| crystal | symmetry | case | functional | remark | result | expt. |
|---|---|---|---|---|---|---|
| Ruddlesden-Popper Sr2TiO4 | I4/mmm | +1% uniaxial strain along [100] | r2SCAN | - | lattice constant c 12.58 Å; crystal density 4.957 g/cm³; mean nearest-neighbor separation 2.112 Å; shortest O–X distance (X in the first shell) 1.944 Å; first-shell O bond distance (max.) 1.986 Å; average strain perpendicular to the loading direction -0.218 % | unstrained Sr2TiO4 (I4/mmm): density = 4.7 g/cm³; unstrained Sr2TiO4 (Ruddlesden-Popper, I4/mmm): a = 3.89, c = 12.7 Å |
| ZrNbN2 | P-6m2 | +2.4% uniaxial strain along [11-20] | PBE | - | lattice constant c 5.550 Å; crystal density 7.651 g/cm³; mean nearest-neighbor separation 2.225 Å; shortest Zr–X distance (X in the first shell) 2.283 Å; first-shell Zr bond distance (max.) 2.307 Å; average strain perpendicular to the loading direction -0.546 % | - |
| calcite-type ZnCO3 | - | -1.5% equibiaxial strain in (10-10) | PBE | - | lattice constant c 15.02 Å; crystal density 4.346 g/cm³; mean nearest-neighbor separation 1.456 Å; shortest Zn–X distance (X in the first shell) 2.103 Å; first-shell Zn bond distance (max.) 2.151 Å; strain component in the direction normal to (10-10) 1.162 % | unstrained ZnCO3 (R-3c): density = 4.4 g/cm³ (298 K); unstrained ZnCO3 (calcite type (smithsonite), R-3c): a = 4.653, c = 15.025 Å (299 K, X-ray diffraction) |
| CsLi3S2 | P-3m1 | - | r2SCAN | doubtful | lattice constant c 6.369 Å | - |
| ordered Hf0.75Zr0.25O2 | I-42m, tetragonal | -1.5% equibiaxial strain in (100) | PBE | - | lattice constant c 10.35 Å; crystal density 9.398 g/cm³; mean nearest-neighbor separation 2.074 Å; shortest Zr–X distance (X in the first shell) 2.074 Å; first-shell Zr bond distance (max.) 2.074 Å; strain component in the direction normal to (100) 0.581 % | - |
| RuIr | P-6m2, hexagonal | -0.5% equibiaxial strain in (10-10) | PBEsol | - | lattice constant c 4.285 Å; crystal density 17.93 g/cm³; mean nearest-neighbor separation 2.650 Å; shortest Ir–X distance (X in the first shell) 2.650 Å; first-shell Ir bond distance (max.) 2.711 Å; strain component in the direction normal to (10-10) 0.317 % | - |
| Ni2Au2In3Sn3 | P3m1, trigonal | +1.6% equibiaxial strain in (10-10) | PBEsol | - | lattice constant c 13.21 Å; crystal density 9.668 g/cm³; mean nearest-neighbor separation 2.638 Å; shortest Au–X distance (X in the first shell) 2.627 Å; first-shell Au bond distance (max.) 3.085 Å; strain component in the direction normal to (10-10) -1.604 % | - |
| MnZrO3 | R-3, rhombohedral | -1.6% uniaxial deformation along [1-100] | PBEsol | - | lattice constant c 14.30 Å; crystal density 5.411 g/cm³; mean nearest-neighbor separation 2.046 Å; shortest Zr–X distance (X in the first shell) 2.030 Å; first-shell Zr bond distance (max.) 2.190 Å; average strain perpendicular to the loading direction 0.620 % | - |
| MoCoAl10 | R-3, rhombohedral | -1% uniaxial deformation along [1-100] | LDA | - | lattice constant c 25.72 Å; crystal density 4.060 g/cm³; mean nearest-neighbor separation 2.637 Å; shortest Mo–X distance (X in the first shell) 2.694 Å; first-shell Mo bond distance (max.) 2.806 Å; average strain perpendicular to the loading direction 0.326 % | - |
| Ti8N5 | P-4m2, tetragonal | -0.75% equibiaxial strain in (100) | r2SCAN | - | lattice constant c 8.530 Å; crystal density 5.030 g/cm³; mean nearest-neighbor separation 2.043 Å; shortest N–X distance (X in the first shell) 1.994 Å; first-shell N bond distance (max.) 2.185 Å; strain component in the direction normal to (100) 0.748 % | - |
| La4Zr3O12 | R-3 | +0.8% biaxial strain in the (10-10) plane | PBE | - | lattice constant c 27.17 Å; crystal density 6.289 g/cm³; mean nearest-neighbor separation 2.160 Å; shortest O–X distance (X in the first shell) 2.068 Å; first-shell O bond distance (max.) 2.444 Å; strain component in the direction normal to (10-10) -0.590 % | - |
| CdInAlO4 | R3m, rhombohedral | +0.8% equibiaxial strain in (11-20) | PBEsol | - | lattice constant c 27.21 Å; crystal density 6.105 g/cm³; mean nearest-neighbor separation 2.003 Å; shortest O–X distance (X in the first shell) 1.854 Å; first-shell O bond distance (max.) 2.228 Å; strain component in the direction normal to (11-20) -0.881 % | - |
| LuTaO4 | P-4m2, tetragonal | 12 GPa | PBEsol | doubtful | lattice constant c 5.095 Å; mean nearest-neighbor separation 2.061 Å; first-shell O bond distance (max.) 2.484 Å | - |
| AuInS2 | P3m1, trigonal | - | PBE | doubtful | lattice constant c 7.031 Å | - |
| tetragonal PbTiO3 | - | +3.6% equibiaxial strain in (100) | PBEsol | doubtful | lattice constant c 4.337 Å | unstrained PbTiO3 (tetragonal perovskite, P4mm): a = 3.895, c = 4.146 Å (298 K) |
| Li2ZnSnS4 | I-42m, tetragonal | -0.75% uniaxial deformation along [100] | PBE | - | lattice constant c 11.59 Å; crystal density 3.132 g/cm³; mean nearest-neighbor separation 2.393 Å; shortest Sn–X distance (X in the first shell) 2.435 Å; first-shell Sn bond distance (max.) 2.435 Å; average strain perpendicular to the loading direction 0.300 % | unstrained Li2ZnSnS4 (phase not stated): density = 3.173 g/cm³ (calculated from X-ray cell) |